trigonal GaCdPtMg (space group #164), (10-10) slab | r2SCAN | work function 3.90 eV
cubic V26Hf (space group #229), (211) slab | r2SCAN | work function 3.96 eV
WSi2 (space group Cccm), (131) surface | r2SCAN | work function 4.48 eV [experiment: WSi2 (I4/mmm): work function 4.7 eV (approximate mid-value of reported values)]
hexagonal CuBaSi (space group #194), (10-12) slab | r2SCAN | work function 2.92 eV
Li4RhH4 (space group I4/m), (120) surface | PBEsol | work function 1.65 eV
hexagonal W2Nb3Si3C (space group #193), (21-30) slab | r2SCAN | work function 4.59 eV
rhombohedral LaBaTe2 (space group #166), (10-14) slab | r²SCAN+rVV10 | work function 2.50 eV
monoclinic Rh2Sc5 (space group #15), (111) slab | r2SCAN | work function 2.92 eV
NaCl-type thorium mononitride, (100) slab | r²SCAN+rVV10 | work function 2.54 eV [experiment: ThN (Fm-3m): work function 3.1 eV]
rhombohedral BiSn2Ba (space group #166), (02-21) slab | r²SCAN+rVV10 | work function 3.41 eV
CaPtAl (space group Pnma), (112) surface | r2SCAN | work function 3.41 eV
orthorhombic Cu9Ni2La3 (space group #71), (001) slab, spin-unpolarized | r2SCAN | work function 2.96 eV
cubic FeTaAs (space group #216), (110) slab, spin-unpolarized | r2SCAN | work function 4.10 eV
triclinic Mo5TaHTe8 (space group #2), (001) slab | r2SCAN | work function 4.94 eV
AlB2-type VB2 (space group P6/mmm), (10-11) surface | r2SCAN | work function 4.68 eV [experiment: VB2 (P6/mmm): work function 4.03 eV (298 K)]
orthorhombic Sn4RhSr (space group #63), (010) slab | r2SCAN | work function 4.17 eV
monoclinic GaRu2P (space group #4), (102) slab | r²SCAN+rVV10 | work function 4.76 eV
hexagonal Rh5Y (space group #191), (11-20) slab | r2SCAN | work function 4.28 eV
orthorhombic CuHf (space group #63), (010) slab | r2SCAN | work function 3.68 eV
W4BeB4 (space group C2/m), (001) surface | r2SCAN | work function 4.49 eV
monoclinic Bi5Ba4As2 (space group #10), (102) slab | r²SCAN+rVV10 | work function 3.69 eV
Sc2Zr2Tl4C3 (space group P-3m1), (0001) surface | r2SCAN | work function 4.05 eV
monoclinic Ga3Mo3Ge2As (space group #5), (20-1) slab | r²SCAN+rVV10 | work function 4.64 eV
TaW2Mo (space group Immm), (114) surface | r2SCAN | work function 4.32 eV
orthorhombic MoZr2BCN (space group #63), (010) slab | r2SCAN | work function 2.04 eV
tetragonal Au2Co3Ta4 (space group #139), (110) slab | r2SCAN | work function 4.49 eV
Hf2Sb (space group I4/mmm), (112) surface | PBEsol | work function 4.00 eV
Ti2CuAuSi2 (space group Pmc21), (010) surface | r2SCAN | work function 4.30 eV
Cu4S3 (space group R-3m), (0001) surface | PBEsol | work function 5.19 eV
L10 AuPd (space group #123), (201) slab | r2SCAN | work function 5.17 eV
tetragonal GaOsW2 (space group #129), (001) slab | r2SCAN | work function 3.45 eV
tetragonal ThSrSbS (space group #129), (110) slab | r²SCAN+rVV10 | work function 2.88 eV